First-principles data

According to r2SCAN+rVV10, a surface Ir atom (bonded to 9 Ir, and to S of the adsorbate; 0.2 Å above the adsorbate-free surface's top heavy atom) beside intact adsorbed SF4 on bare Ir(111) (coverage 0.98 per nm²) (remark: at best metastable, as a reacted form is lower) has a shortest bond length Ir-Ir of 2.74 Å, a longest bond length Ir-Ir of 2.83 Å and a bond length Ir-S (to the adsorbate) of 2.18 Å.